r2SCAN on HSE06 geometries gives Mg on Si's site next to a vacancy of N in beta-Si3N4 (P63/m) (charge -2, spin 1/2, on the N site with 3 Si at a mean 1.73 Å, about Cs symmetry, nucleus: N with 3 Si at 1.72 to 1.77 Å, 3.59 Å from the atom with the most spin, mean of 2 alike) (remark: in a test radical the isotropic part was over 25% off the all-electron value) an isotropic ¹⁴N hyperfine coupling a of 10.4 MHz and an axial ¹⁴N hyperfine coupling b (A∥ = a + 2b) of 0.82 MHz.